Calculated properties

bare TiN(100) slab, reaction MoCp2H2 → MoH2(C5H5)* + C5H5* (MoCp2H2 = bis(cyclopentadienyl)dihydridomolybdenum) at a full inhibitor layer of bis(dimethylamino)dimethylsilane (bound by SiMe2(NMe2)2 → SiC4H12N* + C2H6N*; 1.1 per nm²), less one molecule per cell,, in-plane cell area 1.78 nm² by r²SCAN+rVV10 (remark: a spectator ligand has slipped on or left its metal; an unconfirmed saddle; its electronic state is in doubt) → Bader charge of the reacting Ti atom at the transition state 1.81 e, Bader charge of the reacting N atom at the transition state -1.78 e, Bader charge of the reacting Mo atom at the transition state 1.24 e
the aqueous cleavage of the Si-O bond of SiF3-OAs(OH)2 (a cluster model of arsenic-doped oxide) by H3PO4, 3 further explicit waters, etchant at 1 mol/L, associative path by PBE0-D3(BJ)/SMD//B3LYP-D4 (remark: this method missed its lab check) → Gibbs energy barrier at 25 °C (largest rise from the reactants or any minimum reached first) 44.6 kJ/mol, log10 of the Eyring rate per bond in s⁻¹ (25 °C, 1 mol/L of etchant) 5.0
a-In–Ga–Zn–O with cation ratio In:Ga:Zn = 1:4:1, H atom (neighbours Ga at 1.56 Å (which has 3 O); nearest O at 2.40 and 2.61 Å) at interstitial H (charge -1; as H on metal; nearest metals Ga at 1.6 Å, Ga at 2.5 Å, In at 2.7 Å, Ga at 2.9 Å and Ga at 3.4 Å) by r2SCAN (remark: such values missed their lab check, which had only other elements; a learned potential made the glass; usually not the lowest form at this charge) → quadrupole coupling C_Q of ²H 0.080 MHz, field-gradient asymmetry η 0.07
aqueous conversion of [TeF4(H2O)] (distorted square pyramidal, singlet) to [TeF4(H2O)2] (octahedral, singlet), balanced with H2O(l) by ωB97M-V/SMD//B3LYP-D4 with no outer waters (remark: not checked against measurements) → standard Gibbs energy change at 25 °C 13.8 kJ/mol
Si3N4 glass, one Ar atom, site of lowest insertion energy in one supercell, nearest atom of the unperturbed glass 2.28 Å from its center, tightest contact Ar–N 2.54 Å by r²SCAN on r²SCAN+rVV10 geometries (remark: not checked against measurements; a learned potential made the glass) → solution energy (from the free gas, negative if bound) 2.70 eV
cyclo[CH2CH2CHCHCH] adsorbed on Si-terminated tetragonal MoSi2(112) by RPBE//rev-vdW-DF2 (remark: the same calculation in rev-vdW-DF2 missed its lab check; the surface itself rearranges) → formation energy (against CH4(g) and H2(g)) 5.43 eV
amorphous HfO2 surface with OH at an areal density of 6.7 nm⁻², C atom (in C3H7Cl2Si; bonded to 2 H, C and Si) of reacted Si(nPr)Cl3 (split into C3H7Cl2Si (on O) and Cl (on Hf)), at a coverage of 0.84/nm² by PBEsol ΔSCF on r²SCAN+rVV10 geometries (remark: not checked against measurements; one small patch, and a learned potential made the glass; other products may be lower) → core-level C 1s binding-energy shift (relative to C bonded to 2 H, C and Si in gaseous Si(nPr)Cl3) -1.75 eV
a-In–Ga–Zn–O with cation ratio In:Ga:Zn = 3:1:1, O atom (bonded to 3 In and 1 Ga; 3.69 Å from the defect) at an O vacancy (charge +2; the missing O was bonded to 3 In; nearest metals In at 2.6 Å, In at 2.6 Å, In at 2.7 Å, In at 3.1 Å and In at 3.5 Å) by r2SCAN (remark: not checked against measurements; a learned potential made the glass; without the cell's charged background, about 0.2 eV higher per unit of positive charge; with the core hole its sign may differ) → initial-state O 1s binding-energy shift (relative to its element's mean in the defect-free film) 0.86 eV, initial-state O 1s binding-energy shift (relative to the same atom without the defect) 0.09 eV
InGaZnO4 in the amorphous phase, In atom (bonded to 5 O; to 6 O without the defect; 3.72 Å from the defect) at an O vacancy (charge +2; the missing O was bonded to 3 In and 1 Zn; nearest metals Zn at 1.7 Å, In at 2.2 Å, In at 2.3 Å, Ga at 3.1 Å and Ga at 3.3 Å) by r2SCAN (remark: not checked against measurements; a learned potential made the glass; includes a lasting rearrangement of the glass; without the cell's charged background, about 0.2 eV higher per unit of positive charge; with the core hole its sign may differ) → initial-state In 1s binding-energy shift (relative to its element's mean in the defect-free film) 0.29 eV, initial-state In 1s binding-energy shift (relative to the same atom without the defect) 0.23 eV
wurtzite-structure AlN with 25% of its cation sites occupied by Dy, fully relaxed Al36Dy12N48 supercell, one special quasi-random structure by r²SCAN+rVV10 → mean Bader charge of Al 2.49 e, mean Bader charge of Dy 1.88 e, mean Bader charge of N -2.33 e
the aqueous equilibrium [Bi(H2O)8]³⁺ + F⁻ ⇌ [BiF(H2O)7]²⁺ + H2O by ωB97M-V/C-PCM//B3LYP-D4 with no outer waters (remark: the same calculation in ωB97M-V/SMD missed its lab check) → log10 of the binding constant at 25 °C 27.4
gas-phase reaction BMe2(NEt2) → BHMe2 + EtN=CHMe by ωB97M(2)//PBE0-D3(BJ) (remark: not checked against measurements) → activation enthalpy at 298 K (one step) 232.2 kJ/mol